Calculated properties

Task: estimate the r²SCAN+rVV10 result for C17H15N3O3 in Cc.
Answer: electron density of states mass 6.2 m_e, effective density of conduction states at 300 K 3.9e+20 per cm³, distance to the next conduction band 0.00 eV, hole mass 12 m_e, hole density of states mass 13 m_e and effective density of valence states at 300 K 1.2e+21 per cm³

Q: What does r²SCAN+U give for K2MnFeCl6 in I4/m?
A: The electron density of states mass is 0.79 m_e, the effective density of conduction states at 300 K is 1.8e+19 per cm³, the distance to the next conduction band of its spin is 0.45 eV, the distance to the conduction bottom of the other spin is 1.07 eV, the hole mass is 6.8 m_e and the hole density of states mass is 6.1 m_e.

Q: What does r²SCAN+rVV10 give for Sn2Sb2Te5 in P-3m1?
A: The electron density of states mass is 0.89 m_e, the effective density of conduction states at 300 K is 2.1e+19 per cm³, the distance to the next conduction band is 0.05 eV, the hole mass is 0.11 m_e, the hole density of states mass is 0.11 m_e and the effective density of valence states at 300 K is 9.7e+17 per cm³.

Task: estimate the r²SCAN+rVV10 result for Hg3S2I2 in Imma.
Answer: electron density of states mass 0.24 m_e, effective density of conduction states at 300 K 3e+18 per cm³, distance to the next conduction band 0.77 eV, hole mass 3.5 m_e, hole density of states mass 3.8 m_e and effective density of valence states at 300 K 1.9e+20 per cm³

Q: What does r²SCAN+rVV10 give for Ba5As2OS in Cmc21?
A: The electron density of states mass is 0.50 m_e, the effective density of conduction states at 300 K is 8.9e+18 per cm³, the distance to the next conduction band is 0.43 eV, the hole mass is 0.41 m_e, the hole density of states mass is 0.57 m_e and the effective density of valence states at 300 K is 1.1e+19 per cm³.

Task: estimate the r²SCAN+rVV10 result for C20H20N2O8 in P-1.
Answer: electron density of states mass 4.3 m_e, effective density of conduction states at 300 K 2.2e+20 per cm³, distance to the next conduction band 0.17 eV, hole mass 44 m_e, hole density of states mass 20 m_e and effective density of valence states at 300 K 2.2e+21 per cm³

Task: estimate the r²SCAN result for Sr2CdO2Cl2 in C2/m.
Answer: electron density of states mass 0.45 m_e, effective density of conduction states at 300 K 7.7e+18 per cm³, distance to the next conduction band 2.07 eV, hole mass 4.3 m_e, hole density of states mass 8.0 m_e and effective density of valence states at 300 K 5.6e+20 per cm³

Q: What does r²SCAN+U give for ZnScMo3O8 in Cc?
A: The electron density of states mass is 7.0 m_e, the effective density of conduction states at 300 K is 4.6e+20 per cm³, the distance to the next conduction band of its spin is 0.00 eV, the hole mass is 6.5 m_e, the hole density of states mass is 11 m_e and the effective density of valence states at 300 K is 8.9e+20 per cm³.